{"compound": "low-density non-crystalline InGaZnO₄ (mass density 4.75 g/cm³)", "system": "In atom (neighbours O at 2.04, 2.09, 2.09 and 2.52 Å; H at 1.75 Å; nearest metal Zn at 3.05 Å; 1.75 Å from the defect) at an O vacancy holding two H (charge 0; as two H on metals; the missing O was bonded to 1 In, 1 Ga and 1 Zn; nearest metals Ga at 2.0 Å, Zn at 2.2 Å, In at 2.2 Å, Ga at 3.0 Å and Zn at 3.7 Å)", "method": "LAK on r²SCAN geometries", "remark": "such values missed their lab check, which had only other elements; a learned potential made the glass", "quadrupole coupling C_Q of ¹¹⁵In [MHz]": -283, "field-gradient asymmetry η": 0.59}